First-principles data

## a-InGaZnO4 model prepared by cooling at 3 K/ps, Ga atom (bonded to 4 O; to 5 O without the defect; 1.77 Å from the defect) at an O vacancy (charge 0; the missing O was bonded to 1 In, 1 Ga and 2 Zn; nearest metals In at 1.5 Å, Ga at 1.8 Å, Zn at 2.2 Å, Zn at 2.7 Å and Ga at 3.5 Å)
DFT (r2SCAN) results
remark: not checked against measurements; a learned potential made the glass; includes a lasting rearrangement of the glass; with the core hole its sign may differ
initial-state Ga 1s binding-energy shift (relative to its element's mean in the defect-free film): 0.25 eV
initial-state Ga 1s binding-energy shift (relative to the same atom without the defect): 0.37 eV